- WMoSe$_2$Te$_2$ [P3m1], neutral Se monovacancy (next to 3 W), 24-atom host supercell: rev-vdW-DF2 calculated largest energy gap near the Fermi level 0.394 eV, calculated HOMO-LUMO gap 0.394 eV